First-principles data

A 2D sheet of indium(II) telluride was studied in HSE06@PBE, where its computed band gap equals 2.1 eV.
Within r2SCAN+D3(BJ), AlPSnS in #156 is found to have a volume of 24 Å³/atom.
Within optPBE-vdW, Mo2RuNiSi2 in F-43m is found to have a density of states within about 0.4 eV of the Fermi level of 0.914 states/eV per atom, a spin polarisation near the Fermi level of 7.80 % and a largest spin moment on one atom of 0.499 μB.
Within HSE12s, Co3NiGe4 in #12 is found to have a density of states within about 0.2 eV of the Fermi level of 0.237 states/eV per atom.